{"compound": "GaNb(PO4)2(SO4)", "space_group": "Cc, No. 9", "method": "r²SCAN", "mean electronic permittivity": 3.06}
{"compound": "paraelectric strontium bismuth tantalum oxide", "space_group": "I4/mmm, No. 139", "experimental value": "SrBi2Ta2O9 (Cmc21): electronic permittivity = 5.3", "method": "r²SCAN", "mean electronic permittivity": 5.46}
{"compound": "Ba4SnF10", "space_group": "I4/m, No. 87", "method": "r²SCAN", "mean electronic permittivity": 2.50}
{"compound": "B-type dysprosium sesquioxide", "experimental value": "Dy2O3 (bixbyite, Ia-3): static permittivity = 11 (approximate value); Dy2O3 (phase not stated): electronic permittivity = 3.42 (optical-region permittivity, evaporated thin film, amorphous or polycrystalline)", "method": "r²SCAN", "mean electronic permittivity": 4.10, "mean static permittivity": 21.6, "mean polar phonon [meV]": 61, "mean phonon [meV]": 37}